Sc4Pt2PdLi (R-3m) by PBEsol+DMFT → largest persistent d-electron local moment in the paramagnet 0.030 Bohr magnetons, largest instantaneous d-shell magnetic moment 0.745 Bohr magnetons, quasiparticle mass enhancement factor m*/m_b 1.003
hexagonal AgNiS2 (P6_3/mmc) by r²SCAN → ΔE_f -0.3 eV per atom